First-principles data

Crystal, Space group, Case, Functional, Remark, Result
TaCoCu2Al4, "P4/mmm, #123", -, MS-PBEl, -, density of states within about 0.2 eV of the Fermi level 0.398 states/eV per atom; spin polarisation near the Fermi level -8.00 %
Sr2Ti2Sb2OF2, "I4/mmm, #139", "+2% (001) biaxial strain, out-of-plane dimension fixed", BLYP, -, density of states within about 0.2 eV of the Fermi level 0.455 states/eV per atom
Fe2Sb3, "R-3c, #167", "(0001) biaxial strain, ε = +1.5%", r2SCAN+rVV10, -, density of states within about 0.2 eV of the Fermi level 0.665 states/eV per atom; spin polarisation near the Fermi level -28.35 %; largest spin moment on one atom 2.532 μB
YTi2N3, "I4/mmm, #139", "+2% (001) biaxial strain, out-of-plane dimension fixed", DFT-LDA, "doubtful: the average over energy may be far from the value at the Fermi level itself, and can even change the other way", density of states within about 0.2 eV of the Fermi level 0.434 states/eV per atom